First-principles data

- oxygen vacancy near the a-HfO2/a-InGa3Zn2O8 interface, 5.0 Å from interface 1 in a-InGa3Zn2O8, coordinated by 2 Ga and 1 Zn: HISS (remark: one site in one model; one charge is only metastable; the glass itself may hold the carrier; includes a wider rearrangement of the stack; a lower structure may be missing; the same calculation in HSE06 missed its lab check) +2/0 trap level above the valence band edge of amorphous InGa3Zn2O8 4.28 eV
- oxygen-vacancy–sulfur complex near the interface of an amorphous Al2O3 film on amorphous InGa3Zn2O8, within non-crystalline Al2O3, 0.7 Å from interface no. 1: r2SCAN (remark: one site in one model; the glass itself may hold the carrier; includes a wider rearrangement of the stack; an unsure charge correction; its depth differs with its charge; the same calculation in HSE06 missed its lab check) +3/+2 trap level above the valence band edge of amorphous InGa3Zn2O8 0.40 eV